Calculated properties

Crystal  Symmetry  Case  Functional  Remark  Result
rhombohedral TiTaC2  R-3m, #166  keeping the HfTaC2 lattice  WC  -  average DOS within approximately ±0.2 eV of the Fermi level 0.331 states/eV per atom; avg. Fermi velocity v_F 6.213 10⁵ m/s
orthorhombic Pt2GaBi  Pmmn, #59  -3% equibiaxial strain in (001)  SCAN  -  average DOS within approximately ±0.2 eV of the Fermi level 0.370 states/eV per atom
CoSnH3  Cmcm  -  DFT (LDA)  -  average DOS within approximately ±0.2 eV of the Fermi level 0.332 states/eV per atom
Cr3Si-type Nb3Rh  -  +1.6% (001) biaxial strain, out-of-plane dimension fixed  WC  -  average DOS within approximately ±0.2 eV of the Fermi level 0.772 states/eV per atom
rock-salt scandium monobismuthide  -  -  DFT-PBE  -  average DOS within approximately ±0.2 eV of the Fermi level 0.198 states/eV per atom; avg. Fermi velocity v_F 6.037 10⁵ m/s; arithmetic mean of the Voigt and Reuss shear moduli 31.03 GPa; polycrystalline Young's modulus (Hill) 79.22 GPa; elastic constant C11 133.4 GPa; elastic constant C12 21.94 GPa
trigonal MoTiSSe3  P3m1, #156  at p = 3 GPa  rev-vdW-DF2  -  average DOS within approximately ±0.2 eV of the Fermi level 0.360 states/eV per atom
trigonal CrMoN2  P-3m1, #164  -  DFT-PBEsol  doubtful  average DOS within approximately ±0.2 eV of the Fermi level 0.676 states/eV per atom; avg. Fermi velocity v_F 4.367 10⁵ m/s
rhombohedral ordered CdSe0.5Te0.5  R-3m, #166  -  WC  -  average DOS within approximately ±0.2 eV of the Fermi level 0.326 states/eV per atom; avg. Fermi velocity v_F 4.680 10⁵ m/s
orthorhombic NiIn3  Immm, #71  -  DFT-PBE  -  average DOS within approximately ±0.2 eV of the Fermi level 0.442 states/eV per atom; avg. Fermi velocity v_F 8.686 10⁵ m/s
WC2  P6222  -  DFT-r2SCAN  -  average DOS within approximately ±0.2 eV of the Fermi level 0.307 states/eV per atom
cubic palladium  Fm-3m, #225  at p = 3 GPa  revTPSS  -  average DOS within approximately ±0.2 eV of the Fermi level 2.053 states/eV per atom; avg. Fermi velocity v_F 3.047 10⁵ m/s
rhombohedral ordered NiGe0.25Si0.75  R3, #146  -2.4% equibiaxial strain in (0001)  DFT-PBEsol  -  average DOS within approximately ±0.2 eV of the Fermi level 0.406 states/eV per atom
orthorhombic TiVO4  Cmmm, #65  -  DFT-PBE  -  average DOS within approximately ±0.2 eV of the Fermi level 0.483 states/eV per atom; DOS spin polarization near E_F 99.63 %; largest on-site spin moment 0.771 Bohr magnetons
rhombohedral Ag4Te3  R-3m, #166  -  DFT-r2SCAN  -  average DOS within approximately ±0.2 eV of the Fermi level 0.544 states/eV per atom
tetragonal CuPbBi2  P4/mmm, #123  -  DFT-PBEsol  -  average DOS within approximately ±0.2 eV of the Fermi level 0.477 states/eV per atom; avg. Fermi velocity v_F 9.361 10⁵ m/s
tetragonal ordered Hf0.75Ti0.25N  I4/mmm, #139  +2.4% (001) biaxial strain, out-of-plane dimension fixed  DFT-PBE  -  average DOS within approximately ±0.2 eV of the Fermi level 0.380 states/eV per atom; energy difference ΔE with respect to the unstrained lattice 25.05 meV per atom; mean biaxial stress (tension positive) 14.10 GPa